DFT results

Q: What does PBEsol give for Hf$_{3}$ZrO$_{8}$ in P-43m (remark: without LO-TO splitting)?
A: The highest phonon wavenumber at q = 0 (without LO–TO splitting) is 714 cm⁻¹.

Task: estimate the PBEsol result for B4PNSb2 in R3m (remark: without LO-TO splitting).
Answer: highest phonon wavenumber at q = 0 (without LO–TO splitting) 970 cm⁻¹

Task: estimate the HSE06 result for TaPt$_{2}$ in Immm (at 3 GPa) (remark: without LO-TO splitting).
Answer: highest phonon wavenumber at q = 0 (without LO–TO splitting) 179 cm⁻¹

Q: What does r2SCAN+D3(BJ) give for B2S3 in Cmc21 (+1% uniaxial strain along [100], other dimensions held) (remark: without LO-TO splitting)?
A: The highest phonon wavenumber at q = 0 (without LO–TO splitting) is 719 cm⁻¹.

Q: What does Stillinger-Weber (force field) give for Cd$_{3}$HgS$_{2}$Se$_{2}$ in R3m (remark: without LO-TO splitting)?
A: The highest phonon wavenumber at q = 0 (without LO–TO splitting) is 357 cm⁻¹.

Q: What does PBEsol give for Hf$_{3}$Zn$_{2}$In in P4/mmm (-0.5% uniaxial deformation along [001]) (remark: without LO-TO splitting)?
A: The highest phonon wavenumber at q = 0 (without LO–TO splitting) is 190 cm⁻¹.

Q: What does r²SCAN give for ScAuAg in I4mm (+2% uniaxial deformation along [110]) (remark: without LO-TO splitting)?
A: The highest phonon wavenumber at q = 0 (without LO–TO splitting) is 218 cm⁻¹.

Q: What does HSE06 give for Na3MnH6 in R-3 (remark: without LO-TO splitting)?
A: The highest phonon wavenumber at q = 0 (without LO–TO splitting) is 1761 cm⁻¹.

Q: What does HSE06 give for LuScCS in R3m (remark: without LO-TO splitting)?
A: The highest phonon wavenumber at q = 0 (without LO–TO splitting) is 521 cm⁻¹.

Task: estimate the r²SCAN result for YSc4InN6 in P3m1 (remark: without LO-TO splitting).
Answer: highest phonon wavenumber at q = 0 (without LO–TO splitting) 642 cm⁻¹

Task: estimate the HSE06 result for W$_{3}$Fe in Cmmm (remark: without LO-TO splitting).
Answer: highest phonon wavenumber at q = 0 (without LO–TO splitting) 263 cm⁻¹

Task: estimate the PET-OMat-S+D3(BJ) (machine-learned potential) result for RbK5P2 in P3m1 (+1.5% biaxial strain in the (0001) plane, other dimensions held) (remark: without LO-TO splitting).
Answer: highest phonon wavenumber at q = 0 (without LO–TO splitting) 172 cm⁻¹

Task: estimate the rVV10 result for SnW$_{4}$S$_{3}$Se$_{7}$ in P3m1 (remark: without LO-TO splitting).
Answer: highest phonon wavenumber at q = 0 (without LO–TO splitting) 319 cm⁻¹

Task: estimate the vdW-DF-cx result for 2H-tungsten(IV) telluride (-0.8% uniaxial deformation along [0001]) (remark: without LO-TO splitting).
Answer: highest phonon wavenumber at q = 0 (without LO–TO splitting) 249 cm⁻¹

Q: What does PET-MAD-S 1.6 (machine-learned potential) give for V2Al in Cmcm (+3% biaxial strain in the (010) plane) (remark: without LO-TO splitting)?
A: The highest phonon wavenumber at q = 0 (without LO–TO splitting) is 387 cm⁻¹.

Q: What does LDA+SOC give for Cd$_{3}$HgS$_{2}$Te$_{2}$ in P3m1 (at 6 GPa) (remark: without LO-TO splitting)?
A: The highest phonon wavenumber at q = 0 (without LO–TO splitting) is 315 cm⁻¹.